Computed values

| compound | case | theory | effective number of nearest neighbors of Sc | average length of bonds to Sc [Å] | effective number of nearest neighbors of Hf | average length of bonds to Hf [Å] | effective number of nearest neighbors of V | average length of bonds to V [Å] |
|---|---|---|---|---|---|---|---|---|
| antipolar orthorhombic Pbca HfO2 with cation fractions of 3.12% scandium and 3.12% vanadium | zero pressure, one Hf30ScVO64 SQS | r²SCAN+rVV10 | 6.8 | 2.164 | 6.8 | 2.131 | 5.3 | 1.921 |